DFT results

[r2SCAN+rVV10 with HSE06 band edges] rhombohedral LiCoO₂(101̄4) contacted by cubic Al(100), fit 2 (remark: this method failed a lab check: a barrier's change between two metals on one substrate): n-SBH = 1.27 eV, p-SBH = 2.98 eV
[r2SCAN+rVV10 with HSE06 band edges] monoclinic MgV₂O₆(001) contacted by monoclinic ZrTe₃(001) (remark: this method failed a lab check: a barrier's change between two metals on one substrate): n-SBH = 1.12 eV, p-SBH = 2.86 eV
[r2SCAN+rVV10 with HSE06 band edges] tetragonal AlInAs₂(100) [zincblende (110)] contacted by trigonal PtTe₂(0001) (remark: this method failed a lab check: a barrier's change between two metals on one substrate): n-SBH = 0.596 eV, p-SBH = 0.802 eV
[r2SCAN+rVV10 with HSE06 band edges] orthorhombic LiC(101) contacted by cubic Ag(111) (remark: this method failed a lab check: a barrier's change between two metals on one substrate): n-SBH = 1.37 eV, p-SBH = 3.28 eV
[r2SCAN+rVV10 with HSE06 band edges] Fm-3m Cu(111) on P-4m2 CdZnTe2(100) [zincblende (110)] (remark: this method failed a lab check: a barrier's change between two metals on one substrate): n-SBH = 0.595 eV, p-SBH = 0.935 eV
[r2SCAN+rVV10 with HSE06 band edges] I41/amd Sn(101) on Fm-3m Na2Te(111) (remark: this method failed a lab check: a barrier's change between two metals on one substrate): n-SBH = 1.17 eV, p-SBH = 1.55 eV
[r2SCAN+rVV10 with HSE06 band edges] rhombohedral YOF(0001) contacted by orthorhombic Ni₂Ge(001) (remark: this method failed a lab check: a barrier's change between two metals on one substrate): n-SBH = 3.05 eV, p-SBH = 3.61 eV
[r2SCAN+rVV10 with HSE06 band edges] Fm-3m Al(111) on R3m Ga3PO7(11-20) (remark: this method failed a lab check: a barrier's change between two metals on one substrate): n-SBH = 1.05 eV, p-SBH = 4.41 eV